PET-MAD-S 1.6 (machine-learned potential) predicts that MgCu4S5 in I-4 has an E_form of -0.52 eV/atom.